Simulation summary

Calculations on Sr4SnO6 (R-3c) with r2SCAN yield a median optical transition energy of 9.229 eV.

With evGW0@PBEsol, we obtain for ordered OsSi0.25Ge0.75 (R3, no. 146) a median optical transition energy of 3.434 eV.

Calculations on Al1 Ga2 In1 O6 (P31, no. 144) with TASK yield a median optical transition energy of 12.51 eV.

Calculations on Cs1 Cu1 Na2 O2 (Fmmm, no. 69) with DD-RSH-CAM yield a median optical transition energy of 9.623 eV.

Calculations on Zn2SnSe4 (P-42m) with PBEsol+D3 yield a median optical transition energy of 4.407 eV.

Calculations on ordered Si0.75Ge0.25O2 (P-4, no. 81) with HSE06+BSE yield a median optical transition energy of 11.02 eV.

With SCAN0, we obtain for Mg4 S1 Se2 Te2 Zn1 (P1, no. 1) a median optical transition energy of 7.430 eV.

With HSE06, we obtain for Mg4 S1 Te4 Zn1 (P1, no. 1) a median optical transition energy of 6.057 eV.

Calculations on NaAgF2 (P63/mmc) with N12 yield a median optical transition energy of 9.111 eV.

Calculations on Cd1 O3 Sn1 (R-3c, no. 167) with DD-r2SCANH yield a median optical transition energy of 10.72 eV.

With HSE06, we obtain for wurtzite BeSe (P63mc) a median optical transition energy of 7.546 eV.

Calculations on CsTl3Cd2Ti2O8 (P-4) with r2SCAN50+SOC yield a median optical transition energy of 10.21 eV.

With HSE06+BSE, we obtain for Bi1 Rh1 S1 (P213, no. 198) a median optical transition energy of 2.435 eV.

With evGW@r2SCAN, we obtain for ordered ZnS0.25Te0.75 (Cm, no. 8) a median optical transition energy of 6.101 eV.

With HSE12, we obtain for Li2 Na2 O4 Sn1 (P-1, no. 2) a median optical transition energy of 11.11 eV.

Calculations on ZrMoWO8 (Cm) with GW (G0W0 from r2SCAN) yield a median optical transition energy of 8.531 eV.

Calculations on a neutral interstitial He atom (He_i) in C3 O3 Rb1 (C2/m, no. 12) (28-atom cell) with PBEsol yield a median optical transition energy of 1.618 eV.

With HLE17, we obtain for Ga1 In2 N3 (P31m, no. 157) a median optical transition energy of 5.487 eV.

With PBEsol, we obtain for Au2 Ba1 Ge1 S2 Se2 (P21212, no. 18) a median optical transition energy of 4.331 eV.

With rev-vdW-DF2, we obtain for Ga1 In1 O3 (Cmc21, no. 36) a median optical transition energy of 7.720 eV.

Calculations on Rb2Al2SeS3 (P1) with TASK yield a median optical transition energy of 9.181 eV.

With PBEsol, we obtain for Cd1 F6 Rb2 Zn1 (Fm-3m, no. 225) a median optical transition energy of 13.50 eV.

With HSE06, we obtain for As3 Fe2 Ge5 P5 Si3 (P1, no. 1) a median optical transition energy of 4.494 eV.

With M08-HX, we obtain for Ag3 As1 S4 (Pmn21, no. 31) a median optical transition energy of 9.054 eV.

Calculations on ordered Bi2Se0.5Te2.5 (P2/m, no. 10) with HLE16 yield a median optical transition energy of 2.419 eV.

Calculations on ordered ZnSe0.125Te0.875 (Pmm2, no. 25) with mBJ yield a median optical transition energy of 5.252 eV.

With PBEsol, we obtain for neutral interstitial Hf (Hf_i) in ordered Hf0.25Zr0.75O2 (I-42m, no. 121) (24-atom cell) a median optical transition energy of 1.933 eV.

Calculations on Ga1 Ge1 S3 (P-31m, no. 162) with HSE06+D3 yield a median optical transition energy of 6.558 eV.

Calculations on La1 O8 Sc2 Y1 (Cm, no. 8) with HSE06 yield a median optical transition energy of 10.20 eV.

With rev-vdW-DF2, we obtain for ZnSbI (P21/m) a median optical transition energy of 3.631 eV.

With r2SCAN, we obtain for Ca4 Sn1 Te5 (I4/mmm, no. 139) a median optical transition energy of 3.934 eV.

With mBEEF, we obtain for ordered SnSe0.75S0.25 (Cm, no. 8) a median optical transition energy of 2.392 eV.